Within DFT-PBE, ZrTi3O8 (Cmmm) (under biaxial strain of -1.6% in the (010) plane) is found to have a V/N of 11.0 Å³ per atom.